The (01-18) facet of Mo2TiC2 in R-3m was studied in r2SCAN meta-GGA, where its surface energy equals 2.25 J/m². Within r2SCAN meta-GGA, the (01-12) facet of Co2Fe7 in P-3m1 is found to have a surface energy of 2.71 J/m².